Calculated properties

- C2/m In2Si2O7(110) on R3m GeTe(11-20): r2SCAN+rVV10 with HSE06 band edges valence band offset ΔE_v (positive if lower in the substrate) -3.64 eV, conduction band offset ΔE_c (positive if lower in the substrate) 0.433 eV
- CdF2(111)/Bi2Ti4O11(20-1) stack: r2SCAN+rVV10 with HSE06 band edges valence band offset ΔE_v (positive if lower in the substrate) -2.53 eV, conduction band offset ΔE_c (positive if lower in the substrate) -0.859 eV
- CaS(100)/cubic C(100) stack: r2SCAN+rVV10 with HSE06 band edges valence band offset ΔE_v (positive if lower in the substrate) -1.04 eV, conduction band offset ΔE_c (positive if lower in the substrate) -2.95 eV
- AlP(110)/Ba2TiO4(10-1) stack: r2SCAN+rVV10 with HSE06 band edges valence band offset ΔE_v (positive if lower in the substrate) 1.91 eV, conduction band offset ΔE_c (positive if lower in the substrate) -1.59 eV
- GaF3(01-12)/HfO2(010) (Pbca) stack: r2SCAN+rVV10 with HSE06 band edges valence band offset ΔE_v (positive if lower in the substrate) -2.17 eV, conduction band offset ΔE_c (positive if lower in the substrate) -0.414 eV
- cubic ZrO2(111)/CaMg2Bi2(0001) stack: r2SCAN+rVV10 with HSE06 band edges valence band offset ΔE_v (positive if lower in the substrate) -5.03 eV, conduction band offset ΔE_c (positive if lower in the substrate) -0.604 eV
- NaF(100)/NaScO2(0001) stack, lattice match 2: r2SCAN+rVV10 with HSE06 band edges valence band offset ΔE_v (positive if lower in the substrate) -3.79 eV, conduction band offset ΔE_c (positive if lower in the substrate) -0.746 eV
- NaBr(100)/Pb2ZrTiO6(110) [perovskite (100)] stack: r2SCAN+rVV10 with HSE06 band edges valence band offset ΔE_v (positive if lower in the substrate) 0.0674 eV
- Pbcm TlF(001) on P63/m Ba4Ta2O9(0001): r2SCAN+rVV10 with HSE06 band edges valence band offset ΔE_v (positive if lower in the substrate) 0.380 eV, conduction band offset ΔE_c (positive if lower in the substrate) -1.73 eV
- ZnTe(100)/NdSe2(100) stack: r2SCAN+rVV10 with HSE06 band edges (remark: 4f levels left out) valence band offset ΔE_v (positive if lower in the substrate) 0.428 eV, conduction band offset ΔE_c (positive if lower in the substrate) 2.02 eV
- cubic ZnS(110)/RbHoSe2(10-14) stack: r2SCAN+rVV10 with HSE06 band edges (remark: 4f levels left out) valence band offset ΔE_v (positive if lower in the substrate) -0.973 eV, conduction band offset ΔE_c (positive if lower in the substrate) -0.133 eV
- LiTaO3(11-20)/LiNbO3(11-20) stack: r2SCAN+rVV10 with HSE06 band edges valence band offset ΔE_v (positive if lower in the substrate) 0.0757 eV, conduction band offset ΔE_c (positive if lower in the substrate) 0.284 eV
- SiS2(110)/ZrS3(001) stack: r2SCAN+rVV10 with HSE06 band edges valence band offset ΔE_v (positive if lower in the substrate) -0.297 eV, conduction band offset ΔE_c (positive if lower in the substrate) 1.61 eV
- YAlO3(110)/La2Si2O7(001) stack: r2SCAN+rVV10 with HSE06 band edges valence band offset ΔE_v (positive if lower in the substrate) 0.358 eV, conduction band offset ΔE_c (positive if lower in the substrate) 0.766 eV
- KF(100)/WS2(0001) stack: r2SCAN+rVV10 with HSE06 band edges valence band offset ΔE_v (positive if lower in the substrate) -2.60 eV, conduction band offset ΔE_c (positive if lower in the substrate) 4.30 eV
- t-ZrO2(100)/Sr2SnS4(010) stack, lattice match 3: r2SCAN+rVV10 with HSE06 band edges valence band offset ΔE_v (positive if lower in the substrate) -0.995 eV, conduction band offset ΔE_c (positive if lower in the substrate) 1.11 eV